We ran DFT (r2SCAN) on a (1 1 0)-oriented surface of tetragonal Sr3YCu8O16 (P-4) and found that its γ_surf is 1.2 J m⁻².
When Ca2Fe2As3P (Pm) (double counting: fixed, bands: pbesol, kelvin: 600) is calculated with PBEsol+DMFT at 600 K with a fixed double counting, paramagnetic, the band gap of the paramagnetic state from DMFT is 0.0 eV, the mass renormalisation factor within DMFT is 1.97, the DMFT electronic specific heat coefficient per formula unit is 22.0 mJ/(mol K²), the largest screened local moment along one axis from paramagnetic DMFT is 0.87 μB and the largest single-axis instantaneous local moment from dynamical mean-field theory is 2.02 μB.
When a (10-11)-oriented surface of rhombohedral BeMoN2 (R3m) is calculated with DFT (r2SCAN) (remark: may be polar), the γ_surf is 2.4 J m⁻².
When rhombohedral Sr3(BO3)2 (strontium orthoborate) (R-3c) is calculated with r2SCAN+rVV10, the magnetization M is 0.0 μB per atom.
We ran r2SCAN+DMFT at 600 K with a fixed double counting on Co5Ni (P-3m1) (double counting: fixed, bands: r2scan, kelvin: 600) and found that its relative DMFT spectral weight of the magnetic ions at the poorer gap edge (taken as 0 for no gap or a gap set by a wide band) is 0.00 %.
We ran DFT (r2SCAN) on monoclinic Zn2Sc2O5 (P2_1) and found that its magnetization M is 0.0 μB per atom.
We ran DFT (r2SCAN) on orthorhombic TbH3 (terbium(III) hydride) (Pmma) (remark: 4f moments left out) and found that its magnetization M is 0.0 μB per atom.
We ran DFT (r2SCAN) on orthorhombic Ca5Bi6NiO12Cl6 (Amm2) and found that its magnetization M is 0.0 μB per atom.
We ran DFT (r2SCAN) on Sc3NbFe6Al2 (P3m1) and found that its magnetization M is 0.0 μB per atom.
We ran r2SCANh on trigonal PbTiTeO6 (P-31c) and found that its E_f is -1.9 eV/atom.
When CaFeC (P42/nnm) is calculated with DFT (r2SCAN), the maximum magnetic moment on an individual atom is 2.53 μB, the saturation magnetic polarisation J_s is 0.00 T, the abs(P(E_F)) is 0.00 % and the energy gain of the FM state over the most stable alternative spin configuration is -247 meV per magnetic atom.
We ran DFT (r2SCAN) on hexagonal V2NiSb2 (P-6m2) and found that its energy of the lowest non-altermagnetic order relative to the lowest altermagnetic order is -41.6 meV per magnetic atom.